First-principles data

compound	case	functional	remark	enthalpy at 298 K with respect to the infinitely separated reactants [kJ/mol]
reactant-side complex (gas-phase oxidative addition, Pt(CH3)2 + CH3CH2I → Pt(C2H5)(CH3)2I)	in the singlet electronic state	ωB97M-V//ωB97X-D3(BJ)	not checked against measurements	-68.6